| compound | space group | case | method | remark | result |
|---|---|---|---|---|---|
| Ag3BiS4 (silver bismuth sulfide) | I-42m | - | PBEsol+D3 | - | density of states N(E) averaged over approximately EF ± 0.2 eV 0.478 states/eV per atom |
| Pb2BeS3 (lead beryllium sulfide) | Immm | - | MACE-MPA-0 (machine-learned potential) | - | softest optical mode frequency at q = 0 (negative if unstable) -280.6 1/cm |
| V-Pd-Zn compound VPd2Zn | Fmmm | - | r²SCAN | - | density of states N(E) averaged over approximately EF ± 0.4 eV 0.665 states/eV per atom; Hill-averaged shear modulus GH 64.16 GPa; Young's modulus (Voigt–Reuss–Hill average) 169.3 GPa; maximum local spin moment 2.147 μ_B; Poisson's ratio (Voigt–Reuss–Hill average) 0.319; speed of sound (longitudinal, polycrystalline) 5.035 km s⁻¹ |
| Mg2Rh | P-3m1 | - | r²SCAN | - | c-axis resistivity–mean free path product 12.81 10⁻¹⁶ Ω m² |
| Y2S2Te | Immm | - | PBEsol | - | softest optical mode frequency at q = 0 (negative if unstable) 34.09 1/cm |
| Y-Mo-Ga compound YMoGa | P4/nmm | - | HSE06 | - | magnetic moment 0.2 μ_B/atom |
| W3VSi2C6 | P3m1 | under 10 GPa | r2SCAN+SOC | - | calculated E_gap 0.0 eV |
| Ca6SnSe2S6 | Fm-3m | - | HISS+SOC | - | softest optical mode frequency at q = 0 (negative if unstable) 94.30 1/cm |
| Pd-Au-In compound PdAuIn2 | P4/mmm | lattice parameters set to PdNiIn2 values | HISS | - | calculated E_gap 0.0 eV |
| BaCuAgVS4 | C2 | - | HSE06 | - | atomic volume 23 Å³/atom |
| Mg4Cl3FAt4 | I-42m | - | BEEF-vdW | - | calculated minimum direct band gap 1.653 eV |
| Cs2TlInTe2 (cesium thallium indium telluride) | Pm | 1/1 superlattice | r²SCAN | - | atomic volume 46 Å³/atom |
| hcp Ag | - | - | GFN1-xTB (tight binding) | - | softest optical mode frequency at q = 0 (negative if unstable) 63.97 1/cm |
| Hf4AlB2Te | P-6m2 | - | HSE06 | - | calculated E_gap 0.0 eV |
| B2AsP | P-4m2 | - | r2SCAN0 | doubtful: it includes the strain energy of another functional's geometry | ΔH_mix relative to BP (F-43m) and BAs (F-43m) 15.32 meV atom⁻¹ |
| RbScO2 (rubidium scandium oxide) | I-42d | - | PBEsol | - | CBM effective mass 0.45 m_0 |
| Rb2PbAs2 | Ibam | - | r²SCAN | - | atomic volume 39 Å³/atom |
| Ni2RhAl | P4/mmm | - | HISS | doubtful: it relaxed to a cell whose proportions differ from the given one's by over 8% | calculated E_gap 0.0 eV |
| Al4P3N | P-43m | - | PBEsol | - | CBM effective mass 0.22 m_0 |
| Sc2InN3 (scandium indium nitride) | P-3m1 | under 2 GPa | mBEEF | - | calculated minimum direct band gap 2.605 eV |
| Zn4AsPN6 | Cm | -1% (010) biaxial strain | r²SCAN | - | softest optical mode frequency at q = 0 (negative if unstable) 128.1 1/cm; orientationally averaged electronic relative permittivity εr,∞ 5.311; directionally averaged long-wavelength refractive index 2.305 |
| Ta2NbMn3Co3Ga3 | Imm2 | - | r²SCAN | - | polycrystalline transverse sound velocity 3.439 km s⁻¹; Debye characteristic temperature from elastic data 486.5 K |
| Zn4SSe3 | P3m1 | - | HISS+SOC | - | calculated E_gap 2.8 eV |
| Hf5Au | Cmmm | - | r²SCAN | - | formation energy -0.1 eV/atom |